Simulation summary

r2SCAN run on Cs2AgHgF6 [I4/mmm, #139] finished: magnetic moment per atom = 0.0 Bohr magnetons per atom
r2SCAN+rVV10 run on cesium cadmium triiodide [P-1, #2] finished: magnetic moment per atom = 0.0 Bohr magnetons per atom
r2SCAN+rVV10 run on CsScI3 [P63/mmc, #194] finished: ΔE for release of solid I = 2.03 eV per I atom, mass fraction released as I in the first step = 45.4 %
r2SCAN+rVV10 run on KInSn2S6 [Cmcm, #63] finished: −ΔE_rxn for O2 uptake = 4.42 eV per molecule, first-step gravimetric O2 capacity = 5.5 %